compound  symmetry  case  method  remark  result
Bi2 Sb1 Se5  P2/c  -  r2SCAN+rVV10  -  formation energy from the elements -0.34 eV per atom
As1 Mn4 Ni2  P4/mmm  -  r²SCAN  not an altermagnet  current spin polarization along the optimal direction 0.00 %; maximum altermagnetic splitting ΔE_max 0.00 eV; average AM spin splitting 0.000 eV
B1 Ge1 O5 P1  C2/c  -  r2SCAN+rVV10  -  formation energy from the elements -2.19 eV per atom
La2 Pd1 S5  Pnma  non-spin-polarized  r2SCAN+rVV10  -  ρ 4.89 g cm⁻³; cohesive energy Ec 5.11 eV per atom
Cu2 Pb1 Se2  Pnma  -  r2SCAN+rVV10  -  ρ 8.14 g cm⁻³; energy relative to competing phases 64 meV/atom; cohesive energy Ec 3.64 eV per atom
O15 Pd1 Te7(1-11) surface  P1  -  r2SCAN+rVV10  -  specific surface energy 0.58 J/m²
PtCu2P2  P-1  -  r2SCAN+rVV10  -  ρ 9.02 g cm⁻³; energy relative to competing phases 87 meV/atom; cohesive energy Ec 4.69 eV per atom; DOS(EF) 0.16 per eV per atom
Li1 Na1 S2 Sr1  P3m1  -  r2SCAN+rVV10  -  net spin moment 0.00 μB/atom